Computed values

| Crystal | Functional | Remark | Result |
|---|---|---|---|
| hexagonal MgTe(10-10) covered by face-centered cubic Au(111) | r2SCAN+rVV10 | this method failed a lab check: work of separation | ideal work of separation (W_sep) 0.969 J/m2 |
| cubic InAs(110) covered by cubic K2Pt(110) | r2SCAN+rVV10 | - | ideal work of separation (W_sep) 0.992 J/m2; minimum atom–atom distance between film and substrate 2.42 Å; interface dipole -2.20 eV |
| Fm-3m Na2S(111) on F-43m CdTe(111)A, fit 3 | r2SCAN+rVV10 with HSE06 band edges | - | band offset VBM(Na2S) − VBM(CdTe) -1.51 eV; band offset CBM(Na2S) − CBM(CdTe) 0.781 eV |
| B1 MgO(100) covered by face-centered cubic Pd(100) | r2SCAN+rVV10 with HSE06 band edges | this method failed a lab check: a barrier's change between two metals on one substrate | Schottky barrier height for electrons 3.92 eV; Schottky barrier height for holes 2.78 eV |